DFT results

formula  method  remark  result
SiCl3N(CH3)2 adsorbed on Ti5Si3(0001) exposing both Si and Ti atoms  rev-vdW-DF2  the program warned about an electronic state; some starts fell apart, so it may be short-lived  adsorption-induced change in zero-point energy 0.03 eV; Bader charge on the adsorbate (net) -0.25 e; work function change upon adsorption at one adsorbate per 1.44 nm² -0.72 eV; ω_max of the adsorbate (harmonic) 3044 1/cm
Si-terminated HfSi(210) (lattice constants b < c < a) with adsorbed SiCl2  rev-vdW-DF2  -  adsorption-induced change in zero-point energy 0.02 eV; Bader charge on the adsorbate (net) -0.73 e; work function change upon adsorption at one adsorbate per 1.07 nm² 0.14 eV; ω_max of the adsorbate (harmonic) 367 1/cm
Mo(CO)6 on a tetragonal MoSi2(110) surface terminated by both Mo and Si atoms  rev-vdW-DF2  -  adsorption-induced change in zero-point energy -0.04 eV; Bader charge on the adsorbate (net) -1.05 e; work function change upon adsorption at one adsorbate per 1.61 nm² 0.53 eV; ω_max of the adsorbate (harmonic) 2030 1/cm
Al(CH3CH(CH2)CH3)2(CH3O) adsorbed on Al-terminated D023-ZrAl3(110)  rev-vdW-DF2  some starts fell apart, so it may be short-lived  adsorption-induced change in zero-point energy 0 eV; Bader charge on the adsorbate (net) -1.05 e; work function change upon adsorption at one adsorbate per 2.45 nm² -0.35 eV; ω_max of the adsorbate (harmonic) 3017 1/cm
CoH(PF3)4 adsorbed on CoSi2(110) exposing both Co and Si atoms  rev-vdW-DF2  -  adsorption-induced change in zero-point energy 0.01 eV; Bader charge on the adsorbate (net) -0.14 e; work function change upon adsorption at one adsorbate per 1.62 nm² -0.07 eV; ω_max of the adsorbate (harmonic) 1905 1/cm
SiH(CH3)3 on Pt(111)  rev-vdW-DF2  -  adsorption-induced change in zero-point energy -0.05 eV; Bader charge on the adsorbate (net) 0.05 e; work function change upon adsorption at one adsorbate per 1.29 nm² -0.26 eV; ω_max of the adsorbate (harmonic) 3023 1/cm
CH3OH adsorbed on Al/Cu-terminated θ-CuAl2 (101) slab  rev-vdW-DF2  -  adsorption-induced change in zero-point energy 0.03 eV; Bader charge on the adsorbate (net) -0.17 e; work function change upon adsorption at one adsorbate per 1.41 nm² -0.52 eV; ω_max of the adsorbate (harmonic) 3114 1/cm
Ru(CO)4 adsorbed on Al/Ru-terminated RuAl(110)  rev-vdW-DF2  a bond is so stretched that an adsorbate may be little more than its pieces; a ligand is bound by another atom than usual  adsorption-induced change in zero-point energy -0.04 eV; Bader charge on the adsorbate (net) -2.47 e; work function change upon adsorption at one adsorbate per 1.01 nm² 0.61 eV; ω_max of the adsorbate (harmonic) 1734 1/cm
Al(CH3)3 adsorbed on Al-terminated NiAl(100)  rev-vdW-DF2  some starts fell apart, so it may be short-lived  adsorption-induced change in zero-point energy 0.04 eV; Bader charge on the adsorbate (net) -0.44 e; work function change upon adsorption at one adsorbate per 1.0 nm² -0.33 eV; ω_max of the adsorbate (harmonic) 3011 1/cm
W((CH3)3CN)2(N(CH3)2)2 adsorbed on Si-terminated tetragonal WSi2(112)  rev-vdW-DF2  -  adsorption-induced change in zero-point energy 0.12 eV; Bader charge on the adsorbate (net) -0.89 e; work function change upon adsorption at one adsorbate per 1.66 nm² -1.21 eV
cyclic CH2CH2CH2CHCH adsorbed on Al-terminated Ni2Al3(10-11)  rev-vdW-DF2  -  adsorption-induced change in zero-point energy -0.01 eV; Bader charge on the adsorbate (net) -1.38 e; work function change upon adsorption at one adsorbate per 1.21 nm² 0.02 eV; ω_max of the adsorbate (harmonic) 2975 1/cm
IrCp(CO)2 adsorbed on Ir(100)  rev-vdW-DF2  an adsorbate's ring lies on the surface, and has nearly left its metal  adsorption-induced change in zero-point energy -0.07 eV; Bader charge on the adsorbate (net) -0.23 e; work function change upon adsorption at one adsorbate per 1.86 nm² -0.38 eV; ω_max of the adsorbate (harmonic) 3044 1/cm
SiBr3CH3 adsorbed on Si-terminated ZrSi2(021) (axes c < a < b)  rev-vdW-DF2  -  adsorption-induced change in zero-point energy 0.01 eV; Bader charge on the adsorbate (net) -0.06 e; work function change upon adsorption at one adsorbate per 0.92 nm² -0.41 eV; ω_max of the adsorbate (harmonic) 3036 1/cm
Al(CH3CH(CH2)CH3)Cl2 adsorbed on Al/Cu-terminated η2-CuAl(001) (axes b < c < a)  rev-vdW-DF2  -  adsorption-induced change in zero-point energy 0 eV; Bader charge on the adsorbate (net) -0.42 e; work function change upon adsorption at one adsorbate per 1.23 nm² 0.08 eV; ω_max of the adsorbate (harmonic) 3000 1/cm